Computed values

With r²SCAN+SOC, we obtain for HgRb2GeSe4 (#82) (remark: doubtful: it includes the strain energy of another functional's geometry) an E_f of -0.83 eV atom⁻¹.
With DFT (PBEsol), we obtain for substitutional Si on the Al site (SiAl) (site 3 of 3) in AlGaAs2 (#156) (sublattice concentration 1/9) (remark: doubtful) a calculated largest gap near EF of 0.760 eV.
Calculations on the (110) surface of alpha-ZrSi (t_film = 5.0 Å) with HSE03 yield a calculated band gap of 0.00 eV. Experiment gives bulk ZrSi (B27, Pnma) a band gap of 0 eV (metallic, no gap).
With r²SCAN+rVV10, we obtain for a neutral Ni monovacancy (VNi) (site 2 of 2) in Ni2CuTeO6 (#146) (40-atom host supercell) (remark: doubtful: the run may have ended in a false, metastable or unconverged electronic or spin state) an electronic density of states near the Fermi level (within about 0.4 eV) of 0.278 states/eV per atom, a spin polarization P close to the Fermi level of -20.41 % and a total spin moment per cell of 3.737 Bohr magnetons.